gaseous Zr(SiMe3)(OMe)3, name: trimethoxo(trimethylsilyl)zirconium / B2GP-PLYP-D3(BJ)//ωB97X-D3(BJ) (remark: not checked against measurements; the ion is at best metastable) / vertical detachment energy (VDE) of the anion 0.72 eV
gaseous PdCpH, name: (cyclopentadienyl)hydridopalladium / CCSD(T)//ωB97X-D3(BJ) (remark: not checked against measurements; lacks the spin-orbit correction) / vertical detachment energy (VDE) of the anion 2.26 eV
gaseous AlCl2(Me-amd), name: dichloro(N,N'-dimethylacetamidinato)aluminium / CCSD(T)//ωB97X-D3(BJ) (remark: not checked against measurements; the ion is at best metastable) / vertical detachment energy (VDE) of the anion 1.11 eV